At the PBEsol level, polar Pca2₁ orthorhombic HfO2 (film orientation (111), 0% biaxial strain, lowest unconstrained path located for switching 32 formula units) (remark: not checked against measurements) shows a transition-state energy for polarization switching, relative to the initial polar state of 61.2 meV per formula unit.
At the PBEsol level, the Σ21 (541)[-111] symmetric tilt grain boundary in CsCl-type NiAl (remark: not checked against measurements) shows a work of separation into two free surfaces of 2.80 J/m².
At the PBE0-D3(BJ)//ωB97X-D3(BJ) level, the gas-phase dissociation Hf(NMe2)3(OiPr) → Hf(NMe2)3 + OiPr (remark: not checked against measurements) shows a BDE at 0 K of 5.17 eV.
At the PBE0-D3(BJ)//ωB97X-D3(BJ) level, gas-phase NCO⁺ formation via e⁻ + PCl2(NCO) → PCl2 + NCO⁺ + 2e⁻ (remark: not checked against measurements) shows a thermochemical threshold E_th(0 K) of 15.25 eV.
At the ωB97M-V//ωB97X-D3(BJ) level, the gas-phase dissociation GaMe2(iBu) → GaMe(iBu) + CH3 (remark: not checked against measurements) shows a BDE at 0 K of 3.24 eV.
According to r²SCAN+rVV10, the reaction O-H* + butanal → O-(butanal·H)* on SiOCH model surface of methylated a-SiO2 (2.8 Si-CH3/nm², 1.4 OH/nm²) (supercell area of 1.45 nm²) (remark: one patch of a glass that a learned potential made; the slab may have a lower form) has a Bader charge on the reacting H atom in the transition state of 0.66 e and a Bader charge on the reacting C atom in the transition state of 0.86 e.
At the LAK on r²SCAN geometries level, an O atom (bonded to 4 In; 3.49 Å from the defect) at an O vacancy holding two H (charge 0; as two H on metals; the missing O was bonded to 2 In and 1 Zn; nearest metals In at 2.1 Å, In at 2.1 Å, Zn at 2.2 Å, In at 3.2 Å and Zn at 3.2 Å) in amorphous In-Ga-Zn oxide (In:Ga:Zn = 5:1:3) (remark: such values missed their lab check; a learned potential made the glass) shows a ¹⁷O quadrupolar coupling constant C_Q of -2.35 MHz.
According to harmonic transition-state theory on RPBE//rev-vdW-DF2, the loss of hydrogen from SiH3OCH(CH2N(CH3)2)(CH3)* to form SiH2OCH(CH2N(CH3)2)(CH3)* and H* on the Si-terminated (111) facet of NiSi2 (remark: it probably has a faster way to split) has a log10 of the backward rate constant in site⁻¹ s⁻¹ at 300 °C and unit coverages of -0.9 and a common logarithm of the reaction probability per molecule striking the surface from the gas at 300 °C of -18.2.
At the HISS level, an O vacancy near the interface of amorphous Al2O3 on amorphous InGaZn4O7 (2.6 Å into the amorphous InGaZn4O7 from interface 2, total charge 0, reaction: the O vacancy + H2 → 2 H on its cations) (remark: one path at one site in one model; not checked against measurements) shows a relative energy of the transition state (zero: separated neutral site and H2 gas molecule) of 1.76 eV and a relative energy of the final state (zero: separated neutral site and H2 gas molecule) of 0.21 eV.
According to HSE06, a vanadium dopant on a carbon site in 4H-silicon carbide (4H polytype, quasi-cubic C site, neutral charge state with 3 unpaired electrons, V relaxed off-site into an interstitial–vacancy-like pair) (remark: from a small supercell, whose images affect the defect strongly) has a shortest V–C distance among the neighbors of V and of its initial site of 2.17 Å, a k_stretch(V–C) for the C closest to V among those adjacent to it or to its initial site of 7.4 eV/Å², an interatomic distance from V to each of its 2 nearest Si among the neighbours of V and of its original site of 2.18 Å, a k_stretch(V–Si) for the 2 nearest Si neighbouring V or its starting site of 15.7 eV/Å², a vanadium–silicon separation (3rd closest Si atom neighbouring V or its initial position) of 2.19 Å and a k_stretch(V–Si) for the 3rd closest Si to V among those adjacent to it or to its initial site of 14.8 eV/Å².
According to transition-state theory on optB88-vdW//r²SCAN+rVV10, MoCl5 adsorbed on a full inhibitor layer of 1-octanethiol (bound by OctSH + OH* → C8H17S* + H2O; 4.5 per nm²), less one molecule per cell, on amorphous Al2O3 with 7.2×10¹⁴ OH/cm² (supercell area of 1.11 nm²) (remark: not checked against measurements; one patch of a glass that a learned potential made; the slab has a lower form; with estimated vibrations) has an Arrhenius activation energy of molecular desorption at 400 °C of 1.22 eV, a common logarithm of k_des in s⁻¹ for the molecularly adsorbed species leaving intact at 250 °C of 7.7, a common logarithm of k_des in s⁻¹ for the molecularly adsorbed species leaving intact at 400 °C of 10.3 and a common logarithm of k_des in s⁻¹ for the molecularly adsorbed species leaving intact at 550 °C of 11.9.
At the r²SCAN+rVV10 level, the removal of one surface atom as SiF2(g) on H-terminated Si(100)-(2×1), one H per dimer atom, after substituting F for 6.8 H per nm² (cell area 1.18 nm²) (remark: not checked against measurements; an upper bound) shows a lowest removal energy found among the sites, with any ligands supplied by the surface of 4.92 eV.
According to LAK on r²SCAN geometries, an In atom (bonded to 5 O; to 6 O without the defect; 2.29 Å from the defect) at an O vacancy (charge +2; the missing O was bonded to 1 In and 2 Ga; nearest metals Ga at 1.8 Å, In at 2.3 Å, Ga at 2.7 Å, Ga at 2.8 Å and In at 3.2 Å) in amorphous In-Ga-O with In:Ga = 1:1 (remark: such values missed their lab check, which had only other elements; a learned potential made the glass; includes a lasting rearrangement of the glass) has a C_Q (e²qQ/h) of ¹¹⁵In of 366 MHz.
According to PBEsol ΔSCF on r²SCAN+rVV10 geometries, a Cl atom (in ClSi; bonded to Si) of reacted SiCl2 (split into ClSi (on Cu) and Cl (on Cu)) on bare Cu(111) (coverage 1.14 per nm²) (remark: not checked against measurements; other products may be lower) has a Cl 2p3/2 binding energy shift relative to Cl bonded to Si in gas-phase SiCl2 (work function of the adsorbate-free surface added) of -2.07 eV.
According to rev-vdW-DF2//r²SCAN+rVV10, the reaction Ta(NMe2)5 → Ta(NMe2)4* + NMe2* (Ta(NMe2)5 = pentakis(dimethylamido)tantalum) at a full inhibitor layer of butanethiol (bound by BuSH → C4H9S* + ½ H2; 5.7 per nm²), less one molecule per cell, on bare ruthenium(0001) (supercell area of 1.57 nm²) (remark: not checked against measurements; from a constrained structure, not a true saddle) has a ΔE_TS (vs. separated reactants) of 6.10 eV, an activation barrier from the adsorbed state of 6.71 eV and a change in transition-state energy due to the inhibitor (inhibited − uninhibited, most favorable site on each) of 7.69 eV.
According to PW6B95-D3(BJ)//ωB97X-D3(BJ), the gas-phase reaction Al(CH3CH(CH3)O)(CH3)2 + Si(NH2)(OSiH3)3 → Al(CH3)2(NH2) + Si(OSiH3)3(OCH(CH3)2) (second reactant: a molecular model of an amino group on oxide; surface modeled: silicon oxynitride) (remark: not checked against measurements) has an enthalpy of reaction at 298 K of -7.9 kJ mol⁻¹.
At the HSE06 (partly with r²SCAN force constants) + T-matrix and Boltzmann transport level, Zn on B's site in BN (F-43m) (charge -1, no free-carrier scattering, 1e20 defects/cm³) (remark: the same calculation in r2SCAN missed its lab check on dopants that give free carriers; the defect's scattering is probably a little low) shows a mean inverse phonon lifetime at 3 THz from defect-induced force-constant changes alone of 0.063 ns⁻¹, a mean inverse phonon lifetime at 4 THz from defect-induced force-constant changes alone of 0.21 ns⁻¹, a mean inverse phonon lifetime at 6 THz from defect-induced force-constant changes alone of 1.2 ns⁻¹, a mean inverse phonon lifetime at 8 THz from defect-induced force-constant changes alone of 5.5 ns⁻¹, a mean inverse phonon lifetime at 12 THz from defect-induced force-constant changes alone of 96 ns⁻¹ and a mean inverse phonon lifetime at 16 THz from defect-induced force-constant changes alone of 120 ns⁻¹.
According to r2SCAN, Ag_Zn at the (11-20) prismatic stacking fault in zinc oxide (P6_3mc, #186) (displacement vector 1/2[1-101], charge state -1) has a Q_Bader(Ag), site nearest the fault plane of 0.55 e, a d_NN(Ag), site closest to fault plane of 2.156 Å, a Bader charge of Ag far from the fault of 0.55 e and a shortest bond length of Ag in the bulk-like region away from the fault of 2.287 Å.
At the PBE0-D3(BJ)//ωB97X-D3(BJ) level, the reactant complex of the gas-phase reaction Hf(MeCp)2(CH3)2 + Si(OH)2(OSiH3)2 → Hf(OSi(OH)(OSiH3)2)(MeCp)(CH3)2 + MeCpH (singlet; second reactant: a molecular model of a geminal silanol; surface modeled: silica; MeCpH: 1-methylcyclopentadiene) (remark: not checked against measurements) shows a 298 K enthalpy referenced to the isolated reactants of -34.1 kJ mol⁻¹.
According to ωB97M-V//ωB97X-D3(BJ), the gas-phase dissociative ionization e⁻ + NEtMe → CH3NCHCH3 + H⁺ + 2 e⁻ (parent molecule: ethylmethylaminyl radical) (remark: not checked against measurements) has a thermochemical threshold E_th(0 K) of 14.72 eV.
According to r²SCAN+rVV10, a surface Mo atom (bonded to 10 Mo, and to N of the adsorbate; level with the adsorbate-free surface's top heavy atom; one of 2 alike) beside reacted NF3 (split into N (on Mo) and 3 × F (on Mo)) on clean (110) surface of molybdenum (adsorbed at an areal density of 0.89/nm²) (remark: other products may be lower) has a shortest Mo–Mo bond length of 2.66 Å, a largest bond length d(Mo–Mo) of 3.17 Å and a Mo–N(ads) bond length of 1.94 Å.
According to DD-r²SCAN + one-dimensional multiphonon theory with HSE06 coupling, Au_Ga in IGZO (P2/m, #10) (no cation disorder, net spin moment per supercell 1 μB in charge state +1 and 0 μB in charge state 0) (remark: from an extrapolated curve; other routes probably dominate; such values missed their lab check badly, and real capture can be far faster) has a hole trapping cross-section at 300 K, direct multiphonon mechanism, trap charge 0 before capture of 2.5e-18 cm².
At the HSE06-D3(BJ)//r²SCAN+rVV10 level, the reaction O-H* + Hf(OtBu)4 → O-Hf(OtBu)3* + tBuOH (Hf(OtBu)4 = tetrakis(tert-butoxo)hafnium) on a-MoO3 with 4.1 OH/nm² (Mo native oxide model) (supercell area of 1.46 nm²) (remark: not checked against measurements; one patch of a glass that a learned potential made) shows a ΔE, separated reactants → adsorbed products of -1.89 eV.
At the r²SCAN with a full core hole level, an O atom (of a hydroxyl; neighbours In at 2.08 Å (which has 5 O), In at 2.19 Å (6 O); H at 0.970 Å; 0.97 Å from the defect) at interstitial H (charge +1; as a hydroxyl; nearest metals In at 2.6 Å, In at 2.6 Å, Ga at 2.8 Å, In at 2.8 Å and In at 3.2 Å) in amorphous In-Ga-O with In:Ga = 3:1 (remark: such values missed their lab check; a learned potential made the glass; includes a lasting rearrangement of the glass) shows a defect-induced shift of the same atom's O K-edge onset of 1.83 eV and an O K-edge absorption centroid shift relative to the same atom without the defect of 0.84 eV.